Calculated properties

Crystal	Space group	Case	Functional	Remark	¹⁷⁷Hf Fermi contact hyperfine interaction [MHz]	¹⁷⁷Hf anisotropic hyperfine parameter b (A∥ = a + 2b) [MHz]
baddeleyite-type HfO<sub>2</sub>	-	point defect B<sub>Hf</sub>, charge 0, spin 1/2, about C1 symmetry, nucleus: Hf with 7 O at 2.02 to 2.35 Å, 2.11 Å from the atom with the most spin	PBEsol on HSE06 geometries	the isotropic part lacks core polarization	-23.7	1.95
HfZrO4	Pc	Ga on Hf's site, polar orthorhombic phase, Hf and Zr in alternate (001) planes, charge 0, spin 1/2, about C1 symmetry, nucleus: Hf with 7 O at 2.02 to 2.36 Å, 2.36 Å from the atom with the most spin	DD-PBE0 on HSE06 geometries	a lower, rearranged state exists; the isotropic part lacks core polarization	-12.2	-0.43
HfSiO<sub>4</sub>	I4<sub>1</sub>/amd	V<sub>O</sub>–N<sub>O</sub> center, charge 0, spin 1/2, about Cs symmetry, nucleus: Hf with 7 O at 2.04 to 2.23 Å, 3.71 Å from the atom with the most spin	PBEsol on HSE06 geometries	this charge is never the stable one; the isotropic part lacks core polarization	55.6	6.55